An interstitial K atom in Al₆MgO₁₀ in #8 was studied in r2SCAN meta-GGA (remark: may include the filling of a band), where its E_bind (single K interstitial) equals -5.25 eV and its intercalation voltage for one added K atom equals -5.25 V.